formula & symmetry & system & method & electron affinity (EA) [eV] \\
\hline
FrCuO2(100) surface & Cmcm & film thickness 13.7 Å & r2SCAN & 2.70 \\